First-principles data

crystal & space group & method & remark & E$_{form}$ [eV per atom] \\
\hline
Li$_2$CdPb & Fm$\bar{3}$m, no. 225 & PET-MAD-S 1.6 (machine-learned potential) & - & -0.31 \\
MgZn5O6 & Cm & LDA & - & -1.83 \\
ordered CsCl$_{0.5}$Br$_{0.5}$ & Fm$\bar{3}$m, no. 225 & r2SCAN & - & -2.18 \\
LaRh$_2$As$_2$ & P4/nmm, no. 129 & PBE & - & -0.97 \\
ordered GeS$_{0.25}$Se$_{0.25}$Te$_{0.5}$ & C2/m, no. 12 & revPBE & doubtful: it includes the strain energy of another functional's geometry & -0.05 \\
zinc indium selenide & Ama2, no. 40 & r2SCAN & doubtful: it includes the strain energy of another functional's geometry & -0.74 \\
In$_2$GaBN$_4$ & P3m1, no. 156 & PET-MAD-S 1.6 (machine-learned potential) & - & -0.08 \\
ScAg2Al & Fm-3m & PBE & - & -0.33 \\
PbZnSe$_2$ & R$\bar{3}$m, no. 166 & PBEsol & - & -0.44 \\
HfTiSO & P3m1, no. 156 & LDA & - & -2.23 \\
LaAlPAs & Pmm2, no. 25 & PBEsol & - & -0.64 \\
Al2PAs & P3m1 & optB88-vdW & doubtful: it includes the strain energy of another functional's geometry & -0.66 \\
ordered In$_{0.5}$Ga$_{0.5}$AlSe$_3$ & Cm, no. 8 & LDA & - & -0.60 \\
TlBi & R$\bar{3}$m, no. 166 & PBEsol+D3 & doubtful: it includes the strain energy of another functional's geometry & 0.01 \\
Pd2Ni2SiGe3 & Pm & PBEsol & - & -0.46 \\
ordered Ge$_{0.5}$Si$_{0.5}$O$_2$ & Ima2, no. 46 & r2SCAN & - & -2.36 \\